Calculated properties

Na3Pu2SbTe6 in C2/m by r2SCAN+rVV10 => electron mass (along a) 5.7 m_e, electron mass (along b) 27 m_e
La2YSnO in P4/mmm by r2SCAN => wavelength (dip in reflectance) 410 nm, reflectance (dip in reflectance) 39 %
lanthanum gold antimonide (La2Au3Sb) in #69 by r2SCAN => states at the Fermi level per eV per atom of its element (La 5d) 0.56, states at the Fermi level per eV per atom of its element (La 4f) 0.084, states at the Fermi level per eV per atom of its element (Au 5d) 0.038, states at the Fermi level per eV per atom of its element (Sb 5s) 0.013, states at the Fermi level per eV per atom of its element (Sb 5p) 0.15
gallium protactinium bromide (GaPaBr6) in #12 by r2SCAN+rVV10 shifted to the HSE06 gap => refractive index at long wavelengths 2.08, electronic permittivity 4.32, refractive index at 589 nm 2.22, birefringence at long wavelengths 0.162, birefringence at 589 nm 0.246, onset of direct absorption at 1 per μm 2.78 eV
lanthanum silicide (La3Si2) in #71 by r2SCAN => unscreened plasma energy of free electrons 2.67 eV, least unscreened plasma energy over polarisations 2.04 eV, lowest plasmon 12.48 eV, plasmonic quality −ε1/ε2 at 633 nm 0.04, sunlight absorbed by an opaque piece 46 %, daylight through a 10 nm film 29 %
Sr2Pd2Zn intermetallic in #71 by r2SCAN => quadrupole coupling size (Pd) 172 MHz, highest NQR line (Pd) 46.1 MHz, field gradient Vzz (Zn) 7.16 ×10²¹ V/m², field gradient's asymmetry (Zn) 0.79, quadrupole coupling size (Zn) 21.1 MHz, highest NQR line (Zn) 5.79 MHz
C20H28CoN4O12 in #2 by r2SCAN+rVV10 => electron density of states mass 6.4 m_e, effective density of conduction states at 300 K 4.1e+20 per cm³, distance to the next conduction band of its spin 0.14 eV, distance to the conduction bottom of the other spin 0.17 eV, hole density of states mass 14 m_e, effective density of valence states at 300 K 1.3e+21 per cm³
Au8Ga2Sn intermetallic in #12 by r2SCAN => states at the Fermi level 0.30 per eV per atom
sulvanite-type copper tantalum sulfide by r2SCAN => shear modulus 26.9 GPa, Young's modulus 66.6 GPa, Poisson ratio 0.24, density 5.01 g/cm³, hydrostatic bulk modulus 42.3 GPa, universal anisotropy index 0.66
C17H8Fe2O5 in #2 by r2SCAN+rVV10 => energy above hull 314 meV/atom, cohesive energy 5.63 eV/atom, density 1.93 g/cm³
Ba2In2As2P in #12 by r2SCAN+rVV10 => calculated band gap 0.00 eV
Y2Ir5P2 in P4/mmm by r2SCAN => interband ε2 (3 eV) 17, interband ε2 (5 eV) 9.0